Simulation summary

| Crystal | Symmetry | Method | Magnetic moment [μB per atom] |
|---|---|---|---|
| Cs2Ni3PuF12 | C2/m | r2SCAN+U | 0.11 |